Simulation summary

InGaZnO4 in the amorphous phase, O atom (bonded to 2 In and 2 Zn; 2.78 Å from the defect) at an O vacancy holding one H (charge -1; as H on metal; the missing O was bonded to 1 In and 2 Ga; nearest metals Ga at 1.5 Å, Zn at 1.6 Å, Zn at 2.3 Å, Ga at 2.5 Å and Ga at 3.0 Å) | HSE06 on r2SCAN geometries (remark: such values missed their lab check; a learned potential made the glass; metals trap two of the electrons, and in HSE06 such forms are almost never as stable as charge +1) | ¹⁷O quadrupolar coupling constant C_Q: 2.36 MHz
α-cristobalite SiO2(101) with 4.9 Q3 silanols (single Si-OH) per nm², reaction O-HfBr3* + H2S → O-HfBr2(SH)* + HBr (co-reactant's ligand exchange; following O-H* + HfBr4 → O-HfBr3* + HBr; the grafted Hf is bonded to one O and one OH of the surface), periodic surface cell, 1.63 nm² | r2SCAN+rVV10 | new Hf-S bond length in the product: 2.46 Å